Crystal, Symmetry, System, Method, Calculated bandgap [eV]
Y₃Co₂, -, "(0001) slab, about 12 Å thick", DFT-HSE06, 0.0
YScSb2, -, "(001) film, about 8 Å thick ({110} on the underlying cubic axes), with P for the outermost Sb", DFT-HSE06, 0.5
Ba₃MnN₃, #176, "(0001) slab, 5.4 Å film", DFT-r2SCAN, 0.0
Cd2HgSe2Te, Imm2, -, DFT-HSE06, 0.7
Mg2Ga2Al3, C2/m, "(100) surface, 9.5 Å film", DFT (LDA), 0.0
Mg₅Zr₄, #139, "(100) slab, 9.8 Å film", DFT-HSE06, 0.0
CrIr₅, #65, "(010) slab, 17.0 Å film", DFT-r2SCAN, 0.0
FrNa₂P, #59, "(100) slab, 7.4 Å film", DFT-HSE06, 0.2